First-principles data

the bond-breaking step MoO2Cl2* → MoOCl2* + oxygen adatom on molybdenum (110) with a preadsorbed CH3 density of 3.6 nm⁻² (1.12 nm² cell) was studied in rev-vdW-DF2, where its Mo-O distance in the transition state (breaking bond) equals 2.76 Å, its magnitude of the transition state's imaginary frequency (rigid slab) equals 81 cm-1 and its net Bader charge on the adsorbate in the transition state equals -2.15 e.